Formula  Case  Method  Remark  Result
(001) facet of monoclinic HfO2 hydroxylated to 7.6 bridging OH sites per nm²  band of the O-H stretch of weakly hydrogen-bonded OH bonded to two Hf (one mode per cell) at the reacting site before the step O-H* + (O)2HfCl2* → (O)3HfCl* + HCl (earlier: HfCl4 binds at O-H and loses Cl as HCl, then the grafted group loses Cl as HCl to another O-H; one surface proton had also moved), in-plane cell area of 1.1 nm²  DFT (PBEsol)  -  mean internuclear distance r of the bonds taking part in the stretch 0.976 Å
SiO2(101) (α-cristobalite, 4.9 single silanols/nm²)  band of the Ge-O stretch of OH bonded to Ge (one mode per cell) at the reacting site before the step Ge-O-H* + HfCl4 → Ge-O-HfCl3* + HCl (earlier: GeCl4 binds at O-H and loses Cl as HCl, then H2O replaces the grafted group's Cl with OH, releasing HCl (three times)), in-plane cell area of 1.6 nm²  rev-vdW-DF2  -  mean internuclear distance r of the bonds taking part in the stretch 1.773 Å
OH/H-terminated Si(100)-(2×1) (one of each per dimer, all OH on the same side of the dimer row)  band of the symmetric Si-C stretch of CH3 bonded to Si (mixed with the symmetric Si-O stretch of O bonded to two Si; one mode per cell) at the reacting site after the step O-H* + SiMe3(NMe2) → O-SiMe3* + HNMe2, in-plane cell area of 1.2 nm²  DFT (PBEsol)  the product may have lower forms  mean internuclear distance r of the bonds taking part in the stretch 1.866 Å
Ru(0001), with a quarter layer of O in hcp hollows (2×2)  band of the O-C stretch of CH3 bonded to O (one mode per cell) at the reacting site after the step MeOH → OMe* + H* (MeOH dissociates at a bond to H), in-plane cell area of 1.0 nm²  r2SCAN+rVV10  the product may have lower forms  mean internuclear distance r of the bonds taking part in the stretch 1.429 Å; Cartesian force constant of the bonded pair projected onto the bond axis 17.5 eV/Å²
β-Si3N4(0001) with 6.0 NH2/nm² and 6.0 NH/nm²  band of the N-H stretch of hydrogen-bonded NH2 bonded to Si (the lower in wavenumber of 2 such; one mode per cell) at the reacting site before the step N-H* + N-Hf(NH2)3* → (N)2Hf(NH2)2* + NH3 (earlier: HfCl4 binds at N-H and loses Cl as HCl, then NH3 replaces the grafted group's Cl with NH2, releasing HCl (three times)), in-plane cell area of 1.5 nm²  rev-vdW-DF2  -  mean internuclear distance r of the bonds taking part in the stretch 1.037 Å